First-principles data

Within PBEsol, orthorhombic Cu3NiTe2Se2 (Cmm2) is found to have a density of states within about 0.4 eV of the Fermi energy of 0.720 states/eV per atom, a polycrystalline shear modulus in the Voigt-Reuss-Hill approximation of 13.16 GPa, an isotropic Young's modulus in the Voigt–Reuss–Hill (VRH) scheme of 34.56 GPa, a Γ-point frequency of the computational cell's topmost phonon branch of 240.8 1/cm, a Cu3NiTe4–Cu3NiSe4 mixing energy (P-43m endmembers as reference) of -8.648 meV per atom and a ν (Hill average) of 0.313.
A Bi substitutional on Pt (Bi_{Pt}) in Cu3Au-type TiPt3 (on 1 of 24 sublattice sites) was studied in r2SCAN, where its density of states within about 0.4 eV of the Fermi energy equals 0.838 states/eV per atom.
monoclinic Pb2CN2Br2 (C2/m) was studied in r2SCAN, where its bulk modulus B equals 32 GPa.
The (100) surface plane of tetragonal NbTe4 (P4/mcc) (film 19.5 angstroms in thickness) was studied in HSE06, where its calculated energy band gap equals 0.00 eV. In experiments on bulk NbTe4 (P4/mcc), the band gap is 0 eV (metallic, no gap).